r²SCAN+rVV10 gives a freestanding (0001)-oriented film of wurtzite AlN (P63mc, 7 cation layers thick) (before adsorption) (remark: not checked against measurements; it may have no barrier to the lower form; only metastable) an eff. coordination no., cation layer 1 from the positive-polarization side of 3.0, an eff. coordination no., cation layer 2 from the positive-polarization side of 3.9, an eff. coordination no., cation layer 3 from the positive-polarization side of 3.9, an eff. coordination no., cation layer 4 from the positive-polarization side of 3.9, an eff. coordination no., cation layer 5 from the positive-polarization side of 3.9 and an eff. coordination no., cation layer 6 from the positive-polarization side of 3.9.

ωB97M-V//ωB97X-D3(BJ) predicts that the gas-phase electron–RuHF3 collision process yielding the RuF3⁺ fragment ion, a neutral H atom and 2 free electrons (remark: not checked against measurements; a ground state's spin is unsure) has a thermochemical reaction threshold ΔE(0 K) of 13.03 eV.

HISS predicts that a Si₂Ge≡Ge• centre near the SiO2/relaxed Si0.25Ge0.75(001) interface (d_int = 0.9 Å (in Si0.25Ge0.75, from interface #1)) (remark: one site in one model; one charge is only metastable; the same calculation in HSE06 failed its lab check on Si and SiC) has a defect transition level (+1/0) above E_V of Si0.25Ge0.75 of -0.37 eV.

transition-state theory on rev-vdW-DF2//r²SCAN+rVV10 gives the reaction O-H* + SiH3Me → O-SiH2Me* + H2 (SiH3Me = methylsilane) on non-crystalline HfO2 with 6.7 surface OH groups per square nanometer (1.19 nm² supercell, gas pressure 10 Pa) (remark: not checked against measurements; one patch of a glass that a learned potential made; other bonds change too) a log10 of the desorption rate constant of the gaseous product in s⁻¹ at 250 °C of 12.9.

DFT (PBEsol) gives aluminum impurity at the Σ5 (310)[001] symmetric tilt boundary in fcc rhodium (solute coverage 1.09 atoms/nm²) (remark: the same calculation in r2SCAN missed its lab check) an impurity segregation energy at its preferred segregation site, relative to its preferred site in bulk rhodium (negative if bound) of -0.21 eV.

r²SCAN+rVV10 gives the Pt(111)/wz-Al0.67Sc0.33N(0001)/Pt(111) heterostructure under short-circuit conditions (10 cation layers, ordered zigzag chains of the minority cation, mismatch taken up by straining the fcc Pt, abrupt interfaces, no domain walls) (remark: this method missed its lab check; includes any change in the interface's bonding) a ferroelectric modulation of the electron barrier height (polarisation away from minus towards the electrode) of -0.32 eV, an n-type Schottky barrier shift for P away from the electrode relative to P toward it, rescaled to a thick ferroelectric layer of -0.31 eV and an effective charge-screening length l_eff of -0.013 Å.

transition-state theory on rev-vdW-DF2//r²SCAN+rVV10 gives the reaction O-H* + MoO2Cl2 → O-MoO2Cl* + HCl at a full inhibitor layer of butanethiol (bound by BuSH + OH* → C4H9S* + H2O; 2.7 per nm²) on amorphous TiO2 with 4.1 OH per nm² (1.46 nm² cell, gas at 10 Pa) (remark: not checked against measurements; an unconfirmed saddle; one patch of a glass that a learned potential made; with estimated vibrations) an Arrhenius activation energy of the reaction from the adsorbed state at 400 °C of 0.67 eV, a log10[k(400 °C)/s⁻¹] for the adsorbed precursor state reacting of 8.2, a log10 k_r (reverse reaction, k_r in s⁻¹) at 400 °C of 12.7 and a log10 of the reaction probability per impingement at T = 400 °C of -1.4.

HSE06 hybrid DFT predicts that the fluorine–oxygen complex (F_C–O_i) in 4H-carborundum (P63mc, No. 186) (4H, k site of the C sublattice, charge state 0 with S = 1/2, near-Cs symmetry) (remark: probably depends on the cell's size) has a N↑ − N↓ summed over all C atoms of 0.20 electrons, a N↑ − N↓ summed over all F atoms of 0.02 electrons, a N↑ − N↓ summed over all O atoms of 0.02 electrons and a N↑ − N↓ summed over all Si atoms of 0.76 electrons.

r2SCAN meta-GGA predicts that a Ga atom (neighbours O at 1.82, 1.88, 1.94, 2.00 and 2.01 Å; nearest metal Ga at 2.99 Å; 2.38 Å from the defect) at interstitial H (charge +1; as a hydroxyl; nearest metals Ga at 2.4 Å, Ga at 2.5 Å, In at 2.5 Å, In at 2.6 Å and Ga at 3.1 Å) in amorphous oxide of In and Ga in the atomic ratio 1:1 (remark: not checked against measurements; a learned potential made the glass; without the cell's charged background, about 0.2 eV higher per unit of positive charge; with the core hole its sign may differ) has an initial-state Ga 1s core-level shift (CLS) from the mean Ga binding energy in the defect-free film of 0.13 eV and an initial-state gallium 1s core-electron binding energy minus that of the same atom without the defect of 0.33 eV.

r²SCAN+rVV10 gives an isolated slab with 3 metal-atom layers built from bulk P21/c ZrO2 in the (111) orientation (each face losing 4 O per 49 Å² and gaining 2 F for every O lost) (remark: not checked against measurements) a Δd_1,2/d_bulk (cation layers counted from the surface, average of both surfaces) of 0.4 %.

transition-state theory on HSE06-D3(BJ)//r²SCAN+rVV10 predicts that tetraisopropoxohafnium adsorbed on a full inhibitor layer of bis(dimethylamino)dimethylsilane (bound by SiMe2(NMe2)2 + H* → SiC4H12N* + C2H7N; 2.1 per nm²) on amorphous SiO2 with 4.1 OH per nm² (1.45 nm² cell) (remark: not checked against measurements; one patch of a glass that a learned potential made; the slab has a lower form; with estimated vibrations) has an Arrhenius E_des for intact molecular desorption at 250 °C of 0.95 eV, a log10[k_des,mol (s⁻¹)] at 150 °C of 10.6 and a log10[k_des,mol (s⁻¹)] at 250 °C of 12.8.

detailed balance with unit sticking on r²SCAN+rVV10//rev-vdW-DF2 predicts that cyclo[C(CH3)CH2CH2CHCHCH]* on Mo(110) (remark: the same calculation in rev-vdW-DF2 missed its lab check on binding energies) has a log10 of the desorption rate constant in s⁻¹ at 200 °C of -13.0, a log10 of the desorption rate constant in s⁻¹ at 300 °C of -7.5 and a log10 of the desorption rate constant in s⁻¹ at 400 °C of -3.6.

DFT (PBEsol) predicts that the band of the Si-H stretch of SiH bonded to three Si (one mode per cell) at the reacting site before the step Si-H* + HfCl4 → Si-Cl* + HfHCl3 on H/Si(100)-(2×1) at 1 ML coverage (one H on each dimerized Si) (A_cell = 1.2 nm²) (remark: not checked against measurements; rough, from few k-points) has an in-plane IR intensity per cell (x + y) of 19 km/mol.

RPBE//r²SCAN+rVV10 predicts that the reaction GeH4(g) → GeH3* + H* (dissociative adsorption) at the two atoms of one dimer (bare Si and bare Si) on clean Si(001)-2×1 with a single Ga atom at the nearest non-bonded equivalent surface site (lateral cell area of 2.36 nm²) (remark: r2SCAN+rVV10 missed its lab check on barriers) has an E_a (relative to the adsorbed state) of 0.34 eV, an E_TS relative to separated reactants of 0.37 eV, a reverse activation energy of 2.19 eV and an energetic span of the reaction path (largest rise from any state to a later one) of 0.37 eV.

RPBE//rev-vdW-DF2 gives CH2CH(ads) → CH2C(ads) + H(ads) on Si-terminated C54-phase TiSi2(111) a reaction barrier measured from the adsorbed reactant of 1.24 eV.

DLPNO-CCSD(T)/CBS//B3LYP-D4 plus ωB97M-V/SMD solvation predicts that the cleavage of the Si–Si bond in the Si cluster model SiH(SiH3)2-SiH3 by NH3 in water (adduct-free direct pathway, 1 M etchant, 3 added explicit waters) (remark: this method missed its lab check; the change with temperature is unreliable) has a log10 of the pseudo-first-order Eyring rate constant per bond in s⁻¹ at 80 °C and 1 mol/L etchant of -11.8.

B2GP-PLYP-D3(BJ)//ωB97X-D3(BJ) gives gaseous Mg(O2CH)2 (name: bis(formato)magnesium) (remark: not checked against measurements; the ion is at best metastable) an EA_ad of 0.06 eV and a VDE (anion) of 0.99 eV.

r²SCAN+rVV10 predicts that In-site Cu in free-standing InSe single layer (remark: such values missed their lab check) has a (0/1-) acceptor level above the valence band of 1.34 eV, a (0/1-) acceptor level below the conduction band of 0.73 eV, a vacuum-aligned ε(0/-1) of -4.93 eV, a (1-/2-) double acceptor level above the valence band of 2.30 eV, a (1-/2-) double acceptor level below the conduction band of -0.23 eV and a vacuum-aligned ε(-1/-2) of -3.97 eV.

r2SCAN meta-GGA predicts that oxygen at the coincidence-lattice interface of copper (111) with the tantalum-terminated (0001) face of WC-type TaN (0.66 nm² of interface per solute atom, surface cell ratio 4:3, relative rotation 30°, residual TaN strain -0.6% / -0.6%) (remark: this method missed its lab check; an idealized interface, with no sites tried inside the TaN; the host has moments that may be an artifact; the conductor would break within itself first) has a solute-induced change in the work of separation per solute atom in the Rice-Wang model, solute on the Cu side after fracture (negative = embrittling) of 0.92 eV and a solute-induced change in work of separation, with the solute on the Cu side after fracture of 0.22 J m⁻².

LAK on r²SCAN geometries gives an In atom (neighbours O at 2.09, 2.10, 2.11, 2.16 and 2.22 Å; nearest metal Zn at 2.98 Å; 4.83 Å from the defect) at an O vacancy (charge +1; the missing O was bonded to 1 Ga and 2 Zn; nearest metals Ga at 1.8 Å, Zn at 2.0 Å, Zn at 2.3 Å, Zn at 3.1 Å and Zn at 3.1 Å) in amorphous multicomponent oxide with In, Ga and Zn cations in a mole ratio of 1:1:4 (remark: a learned potential made the glass; this form is never the stable one in HSE06) a s-like net spin within the atom's PAW radius of 0.003 electrons, a p-orbital spin population in the atom's PAW sphere of 0.002 electrons and a net spin of d character in the atom's projector augmented-wave sphere of 0.001 electrons.

RPBE//rev-vdW-DF2 gives an adlayer of atomic Si on Ru/Si-terminated CsCl-type RuSi(110) (lateral cell area: 0.97 nm²) (remark: not checked against measurements) an adsorbate formation energy averaged over the layer, 1.0 nm⁻², with chemical potentials set by SiH4(g) and H2(g) of 0.26 eV, an adsorbate formation energy averaged over the layer, 10.3 nm⁻², with chemical potentials set by SiH4(g) and H2(g) of -0.08 eV, an adsorbate formation energy averaged over the layer, 12.3 nm⁻², with chemical potentials set by SiH4(g) and H2(g) of -0.08 eV and an adsorbate formation energy averaged over the layer, 14.4 nm⁻², with chemical potentials set by SiH4(g) and H2(g) of -0.02 eV.

Experimentally, Te2Y (P4/nmm) has a = 4.291, c = 8.912 Å (Cu2Sb type). r2SCAN meta-GGA gives tetragonal Te2Y (P4/nmm, No. 129) (remark: without dispersion, so weakly bound layers or chains may lie too far apart) a lattice parameter a of 4.450 Å and a c-axis lattice parameter of 8.892 Å.

r²SCAN + spin-orbit coupling predicts that NiAs-type scandium monotelluride (P63/mmc, No. 194) (r2SCAN-relaxed structure) (remark: without dispersion, so weakly bound layers or chains may lie too far apart) has a mean Fermi velocity v_F of 3.97 ×10⁵ m/s.

scalar-relativistic r²SCAN gives an isolated He⁰–V⁰ atom pair (energetically most favorable electronic state identified) an energy of the second-lowest electron configuration found relative to the lowest at r = 1.5 Å of 0.57 eV, an energy of the second-lowest electron configuration found relative to the lowest at r = 1.6 Å of 0.47 eV, an energy of the second-lowest electron configuration found relative to the lowest at r = 1.8 Å of 0.32 eV, an energy of the second-lowest electron configuration found relative to the lowest at r = 2 Å of 0.22 eV, an energy of the second-lowest electron configuration found relative to the lowest at r = 2.2 Å of 0.15 eV and an energy of the second-lowest electron configuration found relative to the lowest at r = 2.4 Å of 0.10 eV.

rev-vdW-DF2 predicts that decomposition of adsorbed CHOH to adsorbed CH and adsorbed OH on Al/Ni-terminated NiAl(110) (remark: this method missed its lab check) has a reaction barrier measured from the adsorbed reactant of 0.25 eV.

B2GP-PLYP-D3(BJ)//ωB97X-D3(BJ) predicts that the gas-phase dissociative electron attachment e⁻ + GaMe(nPr) → Ga(nPr) + CH3⁻ (remark: not checked against measurements) has a thermochemical reaction threshold ΔE(0 K) of 1.47 eV.

harmonic transition-state theory on optB88-vdW//rev-vdW-DF2 gives the reaction CF3C(O)O* → CF2C(O)O* + F* on Ir(111) (remark: the same calculation in rev-vdW-DF2 missed its lab check on barriers; the barrier may be too low, as DFT didn't follow the whole path) a log10 k_f(200 °C) in s⁻¹ of -1.5, a log10 k_f(300 °C) in s⁻¹ of 1.0, a log10 k_f(400 °C) in s⁻¹ of 2.8 and a log10 of the reverse rate constant in s⁻¹ at 300 °C, per site at unit coverages of 4.4.

harmonic transition-state theory on r²SCAN+rVV10//rev-vdW-DF2 predicts that the reaction Al(CH3)2Cl* + RhCl(CO)2* → Al(CH3)2Cl2* + Rh(CO)2* on Al/Rh-terminated RhAl(110) (remark: the same calculation in rev-vdW-DF2 missed its lab check on barriers; close to its periodic image, so may depend on the cell's size; only an estimate, as no saddle converged; further bonds break past the saddle) has a log10 of the forward reaction rate per site in s⁻¹ at unit coverages and 200 °C of 4.7, a log10 of the forward reaction rate per site in s⁻¹ at unit coverages and 300 °C of 6.0, a log10 of the forward reaction rate per site in s⁻¹ at unit coverages and 400 °C of 7.0 and a log10 of the reverse rate constant in s⁻¹ at 300 °C, per site at unit coverages of 2.4.

r²SCAN+rVV10 predicts that one indium atom on an unsupported 1T-phase SnS2 monolayer with one sulfur vacancy on the upper side (adsorbed from below) has a q_Bader(In) of 0.71 e, a μ_In (Hirshfeld) of 0.02 Bohr magnetons, a M_tot of 1 Bohr magnetons and a minimum In–S separation of 2.80 Å.

PBE0-D3(BJ)//ωB97X-D3(BJ) gives the reaction Pd(PF3)2(g) + e⁻ → Pd(PF3)(g) + PF3⁻(g) (remark: not checked against measurements) a thermochemical reaction threshold ΔE(0 K) of 1.54 eV.

r²SCAN ΔSCF on HSE06 geometries predicts that the mean line of the regular O atoms inside the amorphous SiO2 in a stack of o-phase Hf0.5Zr0.5O2(100) on an amorphous SiO2 layer (remark: one small model of the interface; the alloy is an ordered stand-in; includes this model's interface dipole) has a core-level O 1s binding energy (from the valence band maximum of orthorhombic Hf0.5Zr0.5O2, calibrated to one measured line) of 529.92 eV.

RPBE//rev-vdW-DF2 predicts that an adlayer of NH on Cu(111) (0.9 nm² cell) (remark: the surface itself rearranges; at best metastable in rev-vdW-DF2; may be far too high, as forms that rebuild the surface were set aside) has an adsorbate formation energy averaged over the layer, 10.0 nm⁻², with chemical potentials set by NH3(g) and H2(g) of 1.69 eV and an adsorbate formation energy averaged over the layer, 11.1 nm⁻², with chemical potentials set by NH3(g) and H2(g) of 1.84 eV.